First-principles data

rev-vdW-DF2 predicts that the band of the bend of GeH bonded to three Ge (4 modes per cell) at the reacting site before the step H2S(g) → SH* + H* (at two bonded surface atoms (bare Ge and bare Ge)) on otherwise H-covered Ge(110) (1.4 nm² cell) (remark: not checked against measurements) has a per-cell infrared absorption intensity for light polarized normal to the surface of 3.4 km/mol.